Computed values

formula; symmetry; case; method; remark; result
Zr8Sn3Ge (zirconium tin germanide); No. 89; -; GGA-PBEsol; -; lowest ω_opt(Γ) (< 0 if imaginary) 82.62 cm⁻¹
Hf2N2S; P63/mmc; -; GGA-PBEsol; -; "lowest ω_opt(Γ) (< 0 if imaginary) 53.45 cm⁻¹; lattice thermal conductivity at room temperature, averaged over x, y and z 20.87 W/(m·K); lattice thermal conductivity perpendicular to the c axis at room temperature 25.32 W/(m·K); c-axis lattice thermal conductivity at room temperature 11.98 W/(m·K); isotopically pure lattice thermal conductivity κ_pure at room temperature, averaged over x, y and z 21.19 W/(m·K)"
2H-germanium; -; +1.2% (11-20) biaxial strain; optB88-vdW; -; lowest ω_opt(Γ) (< 0 if imaginary) 51.29 cm⁻¹
zincblende gallium antimonide; -; [110]–[001] shear strain: +2.25%; BLYP; -; lowest ω_opt(Γ) (< 0 if imaginary) 190.3 cm⁻¹
Hg5Se4Te; No. 160; [0001] axis strained uniaxially by +2.4%; Stillinger-Weber (force field); -; lowest ω_opt(Γ) (< 0 if imaginary) 24.21 cm⁻¹
intermetallic La3CoSn; No. 221; -; r²SCAN; -; lowest ω_opt(Γ) (< 0 if imaginary) 60.21 cm⁻¹
MgGeO3; P21/m; +3.6% biaxial strain in the (001) plane; HSE06+D3; -; lowest ω_opt(Γ) (< 0 if imaginary) 88.76 cm⁻¹
Al5AsSb4; No. 160; -; PET-MAD-S 1.6 (machine-learned potential); -; "lowest ω_opt(Γ) (< 0 if imaginary) 38.25 cm⁻¹; lattice thermal conductivity at room temperature, averaged over x, y and z 31.04 W/(m·K); lattice thermal conductivity perpendicular to the c axis at room temperature 34.10 W/(m·K); isotopically pure lattice thermal conductivity κ_pure at room temperature, averaged over x, y and z 31.64 W/(m·K)"
intermetallic BaCaMg2; No. 123; constrained to the BaSrMg2 lattice; MACE-MPA-0 (machine-learned potential); -; lowest ω_opt(Γ) (< 0 if imaginary) 41.45 cm⁻¹
YFe2GeSi; No. 107; -0.75% (001) biaxial strain; r²SCAN; doubtful: it relaxed to a cell whose proportions differ from the given one's by over 8%; lowest ω_opt(Γ) (< 0 if imaginary) 135.9 cm⁻¹
ScZn3GaS6 (scandium zinc gallium sulfide); No. 160; -; GGA-PBEsol; -; lowest ω_opt(Γ) (< 0 if imaginary) 38.63 cm⁻¹
LaScGa2; P4/mmm; -0.5% uniaxial strain along [001]; r²SCAN; -; lowest ω_opt(Γ) (< 0 if imaginary) 83.23 cm⁻¹